Within DFT (LDA), the (100) surface of ZrTi2In5 (I4/mmm) (6.4 Å film) is found to have an average DOS within approximately ±0.2 eV of the Fermi level of 1.089 states/eV per atom.

Within r2SCAN+D3(BJ)-ATM+SOC, an indium dopant on a mercury site (site 1 of 2) in ordered Cd0.25Hg0.75Te (Amm2) (1 out of 12) (remark: doubtful: it includes the strain energy of another functional's geometry) is found to have a substitution energy E_sub of 0.11 eV.

ordered Ba0.5Ca0.5Au (Fm-3m) was studied in DFT-PBEsol (remark: without LO-TO splitting), where its maximum zone-center phonon frequency (no LO-TO splitting) equals 144 1/cm.

Within DFT-PBEsol, neutral cobalt on the iridium site in Zr-Ir-Co compound ZrIrCo4 (F-43m) (24 atoms per supercell) is found to have an average DOS within approximately ±0.4 eV of the Fermi level of 1.310 states/eV per atom, a spin polarization near the Fermi level of -58.85 %, a total spin magnetic moment of the cell of 24.93 Bohr magnetons and a maximum spin magnetic moment on a single atom of 1.708 Bohr magnetons.

Within mBEEF, Y2TeSe2 (C2/m) is found to have an enthalpy of formation of -1.96 eV/atom.

Within WC, the (100) surface plane of Sr-Mg-In compound SrMgIn3 (I-4m2) (9.3 Å thick film) is found to have a calculated band-gap energy of 0.00 eV.

In2Sb2Te5S (Cm) was studied in r2SCAN+D3(BJ), where its mean atomic volume equals 30.9 A^3/atom.

Within DFT-PBEsol, the Ca-Y-Pt compound CaYPt2 (P4/mmm) is found to have a mean atomic volume of 20.5 A^3/atom.

An iridium dopant on an iron site (8-fold site) in iron silicide (Fe5Si3) (P63/mcm) (1 out of 20) was studied in DFT-PBEsol, where its average DOS within approximately ±0.4 eV of the Fermi level equals 0.849 states/eV per atom, its spin polarization near the Fermi level equals -35.27 %, its total spin magnetic moment of the cell equals 28.23 Bohr magnetons and its maximum spin magnetic moment on a single atom equals 1.800 Bohr magnetons.

Within DFT-HSE06, a neutral Kr interstitial in CaTlSbCl6 (P312) (27-atom cell) is found to have a calculated maximum bandgap in the neighbourhood of the Fermi energy of 3.990 eV and a calculated occupied-unoccupied gap of 3.990 eV.

Within r2SCAN+D3(BJ)-ATM, the (10-10) surface of Ca3PdIn3Sn2 (P-62m) (19.6 Å film) is found to have a γ_surf of 0.93 J/m^2.

Within r2SCAN+rVV10, the Ti-Ni-Pd compound Ti2NiPd (Cmmm) is found to have a calculated band-gap energy of 0.00 eV.